an O vacancy near the interface of amorphous HfO2 on monolayer WS2, 3.0 Å into the amorphous HfO2 from interface 2, at a site bonded to 4 Hf by HISS (remark: one site in one model; shallow levels aren't counted; a nearby site is lower; a lower state of another sort isn't counted; a lower structure may be missing) -> lowest-energy charge state throughout the monolayer WS2 gap 2 e